{"formula": "crystalline Si3Ge (P-4m2) with 2.5×10²⁰ cm⁻³ of B impurities at 0.694% Si-site occupancy", "case": "ordered alloy, periodic array of neutral dopants, site beside 4 Si, at the undoped r2SCAN lattice, site symmetry -42m, no spin-orbit coupling", "xc": "LAK on r²SCAN geometries", "remark": "the same calculation in HSE06 missed its lab check; another form is close in energy, and other methods may prefer it", "calculated change in the band gap (undoped host with as many holes in jellium) [eV]": 0.005, "optical effective mass (undoped host with as many holes in jellium) [m_e]": 0.331, "unscreened plasma energy (undoped host with as many holes in jellium) [eV]": 1.02}
{"formula": "amorphous 5:1:3 indium-gallium-zinc oxide", "case": "In atom (neighbours O at 2.03, 2.07, 2.17, 2.23 and 2.25 Å; nearest metal In at 3.01 Å; 2.63 Å from the defect) at an O vacancy (charge +1; the missing O was bonded to 4 In; nearest metals In at 2.0 Å, In at 2.4 Å, In at 2.6 Å, In at 2.6 Å and Zn at 3.3 Å)", "xc": "HSE06 on r²SCAN geometries", "remark": "not checked against measurements; a learned potential made the glass; it may ionize in a larger cell; this method's Ga and In couplings were 30 to 70% too small in two measured radicals; the isotropic part lacks core polarization", "isotropic ¹¹⁵In hyperfine coupling [MHz]": 97.0, "principal ¹¹⁵In hyperfine value (smallest in size) [MHz]": 85.0, "principal ¹¹⁵In hyperfine value (middle in size) [MHz]": 88.0, "principal ¹¹⁵In hyperfine value (largest in size) [MHz]": 116}
{"formula": "the reaction cyclo[CCCH(O)CHCHCH]* → CCHCHCHCH(C)O* on Ru(10-11)", "xc": "harmonic transition-state theory on r²SCAN+rVV10//rev-vdW-DF2", "remark": "the same calculation in rev-vdW-DF2 missed its lab check on barriers", "log10 of the forward rate constant in s⁻¹ (200 °C)": 2.8, "log10 of the forward rate constant in s⁻¹ (300 °C)": 4.7, "log10 of the forward rate constant in s⁻¹ (400 °C)": 6.0, "log10 of the backward rate constant in s⁻¹ (300 °C)": 0.8}
{"formula": "amorphous InGaZnO4 of low density (5.53 g/cm³)", "case": "O atom (neighbours Ga at 1.81 Å (which has 5 O), Zn at 1.93 Å (4 O), Zn at 1.96 Å (4 O); 3.48 Å from the defect) at an O vacancy holding one H (charge +1; as H on metal; the missing O was bonded to 1 Ga and 3 Zn; nearest metals Ga at 1.9 Å, Zn at 2.1 Å, Zn at 2.7 Å, Zn at 3.3 Å and Zn at 3.4 Å)", "xc": "HSE06 ΔSCF on r²SCAN geometries", "remark": "not checked against measurements; a learned potential made the glass; without the cell's charged background, about 0.2 eV higher per unit of positive charge", "core-level O 1s binding-energy shift (relative to its element's mean in the defect-free film) [eV]": -0.88}
{"formula": "AlH(CH3) adsorbed on Al-terminated θ-CuAl2(001) precovered with 2.2 acac per nm²", "case": "1.83 nm² cell, acac: acetylacetonate", "xc": "rev-vdW-DF2", "remark": "the surface itself rearranges; the layer has a lower arrangement that the search missed", "net Bader charge on the adsorbate [e]": 0.46, "work function change on adsorption [eV]": -0.25, "highest harmonic wavenumber of the adsorbate [cm-1]": 3012}
{"formula": "Au at the Cu(111)/Ru(0001) coincidence interface", "case": "interfacial solute density of one atom per 0.72 nm², 13:12 surface cells in coincidence at 16.1°, ruthenium layer strained by -2.7% and -2.7%", "xc": "RPBE", "remark": "the same calculation in r2SCAN missed its lab check; an idealized interface, with no sites tried inside the Ru; the conductor would break within itself first", "Rice-Wang change in the work of separation per solute atom (negative if embrittling) (solute on the Cu fracture surface) [eV]": -0.46}
{"formula": "gaseous ZrClI⁺", "case": "doublet, cation of: chloroiodozirconium", "xc": "ωB97X-D3(BJ)", "zero-point energy [eV]": 0.052}
{"formula": "gas-phase electron-impact dissociative ionization e + RuCl3 → RuCl2⁺ + Cl + 2e", "xc": "PBE0-D3(BJ)//ωB97X-D3(BJ)", "remark": "not checked against measurements", "thermochemical threshold energy at 0 K [eV]": 12.09}
{"formula": "process MoO2(NH2)(a) → MoO(NH)(OH)(a) on a β-Mo2N(001) slab terminated by Mo/N", "xc": "RPBE//rev-vdW-DF2", "remark": "this method puts whole depositions too far uphill", "reaction energy (each species adsorbed separately) [eV]": 0.74}
{"formula": "amorphous gallium zinc oxide with an atomic Ga:Zn ratio of 1:5", "case": "O atom (neighbours Zn at 1.98 Å (which has 3 O), Zn at 1.99 Å (4 O), Zn at 2.01 Å (4 O), Zn at 2.07 Å (4 O); 2.41 Å from the defect) at an O vacancy holding two H (charge +1; as two H on metals; the missing O was bonded to 2 Ga and 1 Zn; nearest metals Ga at 1.7 Å, Zn at 1.8 Å, Ga at 2.9 Å, Zn at 3.5 Å and Zn at 3.5 Å)", "xc": "r²SCAN", "remark": "a learned potential made the glass; this form is never the stable one in HSE06", "net s spin on the atom (in its PAW sphere) [electrons]": 0.004, "net p spin on the atom (in its PAW sphere) [electrons]": 0.116}
{"formula": "C54 TiSi2(001) with one adsorbed Al atom per cell", "case": "157 Å² surface cell, with a the shortest axis and c the longest", "xc": "r²SCAN + Boltzmann transport", "remark": "this method missed its lab check on pure metals; the bare face reconstructs in this cell", "diffuseness 1 - p of electron scattering (share of drift momentum lost, 0 if specular)": 0.482, "added resistivity times thickness per surface of a thick film (averaged over current directions) [μΩ cm nm]": 7.92, "added resistivity times thickness per surface of a thick film (current along [100]) [μΩ cm nm]": 8.49, "added resistivity times thickness per surface of a thick film (current along [010]) [μΩ cm nm]": 7.34, "diffuse-scattering cross-section per defect [Å²]": 34.5, "rise in resistivity times thickness over the clean surface's, scaled to one defect per nm² [μΩ cm nm]": 5.66}
{"formula": "c-BAs", "case": "point defect Mo_B, charge state +1, 2 unpaired electrons, free-carrier scattering neglected", "xc": "HSE06 (partly with r²SCAN force constants) + T-matrix and Boltzmann transport", "remark": "the same calculation in r2SCAN missed its lab check on dopants that give free carriers; leaves out scattering by the defect's spin or reorientation; from a small supercell, whose images affect the defect strongly", "lattice thermal conductivity at 300 K (1e17 defects/cm³) [W/(m K)]": 1570, "lattice thermal conductivity at 300 K (1e18 defects/cm³) [W/(m K)]": 1250, "lattice thermal conductivity at 300 K (1e19 defects/cm³) [W/(m K)]": 487, "lattice thermal conductivity at 300 K (1e20 defects/cm³) [W/(m K)]": 119}
{"formula": "HfSi2", "sg": "Cmcm, no. 63", "case": "substitutional Hf on the Si sublattice paired with a single Si vacancy", "xc": "RPBE", "remark": "the same calculation in r2SCAN missed its lab check on diffusion in compounds", "activation energy of diffusion, formation plus migration (along c, stoichiometric crystal at 300 °C) [eV]": 4.75, "migration barrier counted from the lowest metastable state on its path (along c) [eV]": 0.98}
{"formula": "the gas-phase ion-pair formation e⁻ + n-C6H14 → nPr⁺ (rearranged) + nPr⁻ + e⁻", "case": "parent molecule: hexane", "xc": "CCSD(T)//ωB97X-D3(BJ)", "remark": "not checked against measurements", "thermochemical threshold energy at 0 K [eV]": 11.05}
{"formula": "[Pb(NH3)(H2O)5]²⁺ = [Pb(NH3)(OH)(H2O)2]⁺ + 2 H2O + H⁺ (aqueous)", "xc": "ωB97M-V/SMD//B3LYP-D4 with no outer waters and a literature proton hydration energy", "remark": "this method missed its lab check; the method's mean absolute error on like measurements is 4.1 log units", "pKa at 25 °C": 3.7, "standard Gibbs energy of reaction at 25 °C [kJ/mol]": 21.4}
{"formula": "the gas-phase reaction PMe2(NHtBu) → PMe2 + NHtBu", "xc": "a collision-limit estimate on PBE0-D3(BJ)", "remark": "not checked against measurements", "log10 of an upper bound on the high-pressure rate constant in s⁻¹ (200 °C)": -13.6, "log10 of an upper bound on the high-pressure rate constant in s⁻¹ (300 °C)": -7.7, "log10 of an upper bound on the high-pressure rate constant in s⁻¹ (400 °C)": -3.6}
{"formula": "α-cristobalite SiO2 (101) with silanol number αOH = 4.9 nm⁻² (single silanols)", "case": "O atom (in Cl3H2HfO3Ti; bonded to Ti and Hf) of the adsorbed product of the step Hf-O-H* + TiCl4 → Hf-O-TiCl3* + HCl (earlier: HfCl4 binds at O-H and loses Cl as HCl, then H2O replaces the grafted group's Cl with OH, releasing HCl (three times)), adsorbate coverage of 0.61 per nm²", "xc": "HSE06 ΔSCF on r²SCAN+rVV10 geometries", "remark": "not checked against measurements; the product may have lower forms", "core-level O 1s binding-energy shift (relative to O bonded to 2 H in gaseous H2O) [eV]": -3.32}
{"formula": "reaction Ni(CH3CH(CH3)NC(CH3)NC(CH3)CH3)* → Ni* + CH3CH(CH3)NC(CH3)NC(CH3)CH3* on Ni-terminated δ-Ni2Si(100) (axes b < a < c)", "xc": "harmonic transition-state theory on rev-vdW-DF2", "remark": "this method missed its lab check on barriers", "log10 of the forward rate constant in s⁻¹ (200 °C)": 9.5, "log10 of the forward rate constant in s⁻¹ (300 °C)": 10.0, "log10 of the forward rate constant in s⁻¹ (400 °C)": 10.3, "log10 of the backward rate constant in s⁻¹ (300 °C, per site at unit coverages)": 11.1}
{"formula": "the gas-phase reaction Cu(nacnac) → Cu + nacnac", "case": "nacnac: N,N'-dimethyl-2,4-pentanediiminato", "xc": "r²SCAN-D4//PBE0-D3(BJ)", "remark": "not checked against measurements", "bond dissociation enthalpy at 298 K [kJ/mol]": 364.0}
{"formula": "N_O defect in a-In-Ga-Zn-O with a cation ratio of In:Ga:Zn = 3:1:2", "case": "O site coordinated by one Ga (1.88 Å), one Zn (1.98 Å) and two In (2.11, 2.27 Å) in the pristine host, Fermi level at CBM, relative to ½N2 and ½O2", "xc": "r²SCAN", "remark": "a learned potential made the glass; not checked against measurements, and a related check on crystals missed; one site in one model; may include the glass's own relaxation", "formation energy (charge +1) [eV]": 5.25, "formation energy (charge -1) [eV]": 3.70}
{"formula": "gas-phase dissociative ionization e⁻ + Zn(tBu) → Zn⁺ + tBu + 2 e⁻", "xc": "B2GP-PLYP-D3(BJ)//ωB97X-D3(BJ)", "remark": "not checked against measurements", "thermochemical threshold energy at 0 K [eV]": 9.56}
{"formula": "amorphous 2:1:1 indium-gallium-zinc oxide", "case": "O atom (bonded to 3 In and 1 Ga; 2.60 Å from the defect) at an O vacancy holding two H (charge +2; as one H on metal and a hydroxyl; the missing O was bonded to 3 In and 1 Zn; nearest metals Zn at 1.8 Å, In at 2.1 Å, In at 2.4 Å, In at 2.4 Å and Ga at 3.8 Å)", "xc": "r²SCAN", "remark": "not checked against measurements; a learned potential made the glass; without the cell's charged background, about 0.2 eV higher per unit of positive charge; with the core hole its sign may differ", "initial-state O 1s binding-energy shift (relative to its element's mean in the defect-free film) [eV]": 0.69, "initial-state O 1s binding-energy shift (relative to the same atom without the defect) [eV]": 0.34}
{"formula": "the gas-phase dissociative ionization e⁻ + SnF2 → SnF + F⁺ + 2 e⁻", "xc": "CCSD(T)//ωB97X-D3(BJ)", "remark": "not checked against measurements", "thermochemical threshold energy at 0 K [eV]": 22.59}
{"formula": "HfSb2", "sg": "P4/nmm, no. 129", "case": "r²SCAN geometry", "xc": "HSE", "product ρλ of resistivity and mean free path (constant mean free path, along a) [×10⁻¹⁶ Ω m²]": 14.4, "product ρλ of resistivity and mean free path (constant mean free path, along c) [×10⁻¹⁶ Ω m²]": 56.6, "product ρλ of resistivity and mean free path (constant mean free path, from the conductivity's mean over directions) [×10⁻¹⁶ Ω m²]": 19.2}